Computed values

Task: estimate the HSE06 result for Ba2SnAs2 in P21/c.
Answer: calculated minimum direct band gap 0.85 eV, calculated E_gap with SO coupling 0.81 eV and calculated Eg^dir (with SOC) 0.84 eV

Q: What does r²SCAN give for MgPdInSn in No. 156?
A: The absorption cross section per particle volume (C_abs/V) for a small sphere immersed in water, 400 to 700 nm is 14 μm²/μm³ and the absorption cross section per particle volume (C_abs/V) for a small sphere immersed in water, 700 to 1350 nm is 4.9 μm²/μm³.

Task: estimate the r²SCAN result for Cr(SH)S in No. 62.
Answer: number of 3d electrons per chromium atom in filled states 4.7, band center ε_3d − E_VBM of occupied Cr states -2.27 eV, number of 1s electrons per hydrogen atom in filled states 0.5, band center ε_1s − E_VBM of occupied H states -5.95 eV, number of 3p electrons per sulfur atom in filled states 4.6 and band center ε_3p − E_VBM of occupied S states -3.35 eV

Task: estimate the r²SCAN+U result for FeGeF6 in P-1.
Answer: elastic modulus c45 -8.3 GPa, elastic modulus c46 -6.7 GPa and elastic modulus c56 -4.9 GPa

Task: estimate the r²SCAN result for Ta₆NbGa in No. 200.
Answer: ε2^inter(3 eV) 16 and ε2^inter(5 eV) 11

Task: estimate the r²SCAN+rVV10 result for TlErMgBr₆ in No. 163.
Answer: conduction-band effective mass 0.90 m_e

Task: estimate the r²SCAN result for LaBiRu₂O₇ in No. 74.
Answer: average Bader volume of La 17.4 Å³, average Bader volume of Bi 16.8 Å³, average Bader volume of Ru 11.2 Å³ and average Bader volume of O 12.1 Å³

Task: estimate the r²SCAN+U+rVV10 result for CsMnCl3 in Pm-3m.
Answer: formation enthalpy -1.98 eV/atom
When CsMnCl3 (CsMnCl3-I, rhombohedral, R-3m) is measured, the formation enthalpy is -228.8 kcal/mol (298 K, solution calorimetry).